DFT results

MS-B86bl run on La3 N4 Y1 in Pm-3m, cubic (remark: doubtful: the cell and its end members may not have kept one structure) finished: energy of mixing from LaN and YN in the Fm-3m structure = 56.62 meV/atom
HSE06 run on La1 N2 Y1 in P4/mmm, tetragonal (remark: doubtful: it includes the strain energy of another functional's geometry) finished: energy of mixing from LaN and YN in the Fm-3m structure = 94.04 meV/atom